Relaxed structures from a DFT study of these cases:
- an O vacancy with added S near the interface of amorphous SiO2 on amorphous InGaZnO4 (model 2)
- an O vacancy near the interface of amorphous SiO2 on amorphous InGaZnO4 (model 2)

They can include metastable forms and reference structures, such as a clean host or a free molecule. Learned potentials proposed many of the starting structures, and made any amorphous part.

A periodic cell (Ga20In20O149SSi35Zn20, charge +2), relaxed in HSE06:
245
Lattice="11 0 0 0 11 0 0 0 26.7144" pbc="T T T"
O 6.947 1.46 0.147
In 8.345 5.715 0.051
O 3.521 9.112 0.098
In 10.984 9.092 0.079
Zn 9.011 1.205 0.188
Zn 10.731 3.549 0.589
O 7.197 3.946 0.575
O 6.709 6.888 0.75
Zn 5.86 0.113 0.844
O 6.791 9.454 0.939
Ga 2.547 10.576 1.048
O 9.727 10.611 0.998
Zn 2.688 7.618 1.191
O 9.799 7.93 1.391
Zn 2.347 2.63 1.709
O 3.971 6.325 1.739
O 4.236 0.064 1.762
O 9.53 2.457 1.77
O 1.498 9.223 1.803
O 0.99 4.13 2.025
O 1.633 0.905 2.114
O 9.051 5.385 2.07
Zn 10.729 6.582 2.336
In 8.502 9.285 2.282
Zn 10.552 0.793 2.408
In 7.912 3.484 2.603
In 5.752 6.701 2.602
O 3.457 3.383 3.048
O 1.5 6.882 2.983
In 2.852 5.322 3.2
O 6.616 2.092 3.423
Ga 4.567 10.343 3.439
O 7.457 7.705 3.487
Ga 1.651 8.638 3.611
O 8.91 10.873 3.56
O 6.768 5.14 3.695
In 0.07 3.629 3.797
Ga 8.497 6.052 3.807
O 3.542 8.847 3.797
O 6.329 10.245 3.867
Zn 4.825 2.483 4.019
Zn 1.92 0.804 4.144
O 0.193 1.662 4.247
Ga 7.366 0.727 4.432
O 9.169 4.101 4.399
O 4.468 6.343 4.441
O 10.068 6.773 4.414
O 3.849 0.7 4.464
O 0.923 10.023 4.61
Zn 10.082 0.172 5.135
O 1.522 4.661 5.115
Zn 6.848 8.729 5.171
Ga 5.738 5.25 5.373
Ga 3.732 7.798 5.469
O 4.57 3.728 5.642
O 1.791 7.808 5.619
O 8.612 1.413 5.682
Ga 2.767 3.61 6.083
In 0.206 6.358 6.094
O 4.998 9.075 6.145
O 8.262 9.622 6.161
O 6.13 1.055 6.291
O 6.65 6.864 6.269
O 2.442 1.803 6.356
In 9.01 3.337 6.424
O 7.026 4.332 6.447
Ga 1.095 9.472 6.445
In 4.265 0.174 6.484
O 10.96 10.937 6.914
O 4.003 6.686 7.003
O 9.517 5.398 7.092
Zn 7.829 0.494 7.293
Zn 6.117 2.79 7.256
O 10.888 2.965 7.325
O 2.649 10.017 7.277
Ga 0.903 1.428 7.354
Ga 7.751 5.877 7.37
O 10.839 8.335 7.501
Zn 5.487 7.802 7.647
Ga 9.062 8.921 7.59
O 2.677 4.095 7.893
O 8.003 2.393 8.176
Ga 2.951 5.942 8.225
O 1.062 6.126 8.174
Zn 0.597 4.257 8.51
O 4.466 0.629 8.644
O 8.283 7.552 8.616
O 8.386 10.233 8.796
Zn 3.3 2.475 8.913
O 5.337 3.133 9.012
O 1.614 1.409 9.072
O 7.107 5.413 9.079
In 3.514 9.793 9.134
Ga 0.548 7.778 9.234
O 2.472 7.864 9.415
O 5.325 8.58 9.415
O 4.157 5.816 9.692
Ga 8.541 2.776 9.869
Ga 5.633 4.702 9.932
Ga 8.613 6.138 9.992
Zn 9.885 10.598 10.021
O 0.452 9.488 10.118
O 9.848 1.524 10.204
In 7.264 8.942 10.156
In 5.333 1.426 10.408
O 9.273 4.419 10.38
Ga 0.596 1.972 10.479
O 1.011 3.799 10.462
O 10.398 6.905 10.489
Ga 3.329 7.015 10.829
O 3.688 2.679 10.937
O 3.415 10.686 11.038
O 7.291 2.108 11.153
O 6.176 10.573 11.267
O 7.839 7.12 11.413
Zn 10.844 5.056 11.467
O 8.825 9.689 11.534
Ga 2.624 3.942 11.627
O 5.975 4.766 11.727
O 2.512 5.752 11.827
In 1.546 10.094 11.776
O 0.725 0.994 12.003
O 2.996 8.29 12.176
In 7.796 0.4 12.341
In 4.621 9.668 12.338
In 9.678 7.853 12.456
Zn 6.62 3.337 12.867
O 1.752 3.539 13.137
O 10.99 6.069 13.11
In 6.82 6.225 13.098
Zn 1.794 7.011 13.218
O 0.395 8.887 13.321
O 5.675 8.164 13.353
O 6.118 1.551 13.452
O 8.132 4.416 13.658
In 1.067 1.735 13.914
O 2.063 10.745 13.884
O 8.359 7.378 14.109
O 10.359 3.037 14.207
O 8.391 10.957 14.183
S 4.985 5.164 14.403
O 5.187 10.338 14.417
In 0.872 4.718 14.646
Si 0.953 9.807 14.591
Si 5.41 0.952 14.773
Si 9.07 3.786 14.809
O 3.918 1.543 14.949
Si 5.386 8.731 14.86
O 10.862 10.93 15.085
O 2.031 6.471 15.155
O 3.967 8.282 15.42
Si 9.276 10.639 15.453
O 1.784 2.999 15.595
Si 8.157 7.904 15.636
O 8.122 2.892 15.75
O 9.905 4.904 15.814
O 6.641 8.486 15.817
O 1.462 8.912 15.801
O 9.24 9.076 15.873
O 5.07 5.725 15.989
Si 2.569 7.739 16.047
O 6.277 1.067 16.119
Si 3.182 2.387 16.133
O 8.823 0.537 16.703
Si 7.671 1.664 16.702
O 4.324 3.36 16.65
O 8.333 6.732 16.727
Si 9.402 5.635 17.242
O 2.73 1.409 17.307
Si 4.908 4.707 17.266
O 2.754 7.579 17.616
O 6.327 4.5 17.95
O 10.563 6.354 18.083
O 7.494 2.19 18.203
O 8.839 4.479 18.185
O 0.52 0.647 18.365
O 3.882 5.172 18.395
Si 1.828 1.595 18.623
Si 7.512 3.725 18.708
O 1.358 3.093 19.032
Si 2.654 7.951 19.196
O 9.786 9.658 19.329
O 3.066 9.476 19.478
Si 10.762 10.933 19.604
Si 10.922 6.588 19.677
O 1.161 7.604 19.67
O 2.791 1.07 19.808
Si 3.904 5.48 19.992
O 3.633 7.056 20.092
O 7.433 3.778 20.299
O 0.258 5.137 20.323
O 9.866 1.056 20.358
Si 1.325 3.913 20.451
O 9.762 7.36 20.52
Si 2.549 10.631 20.492
O 5.325 5.231 20.636
O 0.956 10.453 20.601
O 2.779 4.573 20.701
Si 9.281 8.903 20.712
O 7.698 8.961 21.076
Si 6.486 4.466 21.421
O 1.016 2.868 21.656
Si 9.386 0.557 21.828
O 7.772 0.499 21.942
O 9.829 9.946 21.891
O 3.203 10.649 21.937
O 5.807 3.302 22.294
O 7.293 5.543 22.272
O 5.629 9.9 22.301
Si 7.223 9.986 22.274
O 10.075 1.54 22.898
Si 4.396 10.657 22.999
Si 0.494 2.31 23.087
O 4.896 1.121 23.445
O 9.586 5.021 23.384
O 8.819 7.431 23.403
Si 8.236 5.916 23.522
Si 5.278 2.663 23.651
O 7.794 9.726 23.776
O 1.4 1.286 23.989
O 0.486 3.542 24.114
O 3.917 3.388 24.199
O 0.913 6.055 24.286
O 3.871 9.902 24.313
Si 8.857 8.683 24.426
Si 10.762 4.924 24.458
O 6.426 2.876 24.784
O 3.215 7.361 24.807
O 7.515 5.653 24.911
O 10.28 9.221 24.878
Si 4.003 8.678 25.338
Si 2.034 6.414 25.391
O 5.585 8.348 25.472
Si 1.184 1.327 25.609
Si 3.432 3.568 25.721
O 8.174 8.165 25.835
O 2.732 5.004 25.927
O 10.209 4.913 26.008
O 10.763 1.89 26.141
O 1.511 10.874 26.237
O 2.339 2.421 26.252
Si 6.322 2.921 26.398
O 1.298 7.194 26.601
Si 6.74 8.234 26.564
O 4.717 3.205 26.692
